Computed values

compound, space group, functional, result
Ba₄Sr₂Au, C2/m, r2SCAN meta-GGA, strontium electric field gradient (V_zz) -4.40 ×10²¹ V/m²; Sr-site field-gradient asymmetry parameter 0.06; magnitude of e²qQ/h at the Sr site 32.5 MHz; maximum strontium nuclear quadrupole resonance (NQR) frequency 5.41 MHz
Pu₂O₃ (diplutonium trioxide), Ia3̄, HSE06 hybrid DFT, calculated electronic band gap 1.3 eV
Pd₂CuAs, Fm3̄m, r2SCAN meta-GGA, first-neighbor distance r(Pd–As) 2.65 angstrom; first-neighbor distance r(Pd–Cu) 2.65 angstrom
PbCdOF₂, Cmcm, r2SCAN+rVV10, magnitude of e²qQ/h at the O site 1.06 MHz; maximum oxygen nuclear quadrupole resonance (NQR) frequency 0.301 MHz; fluorine electric field gradient (V_zz) -1.60 ×10²¹ V/m²; F-site field-gradient asymmetry parameter 0.41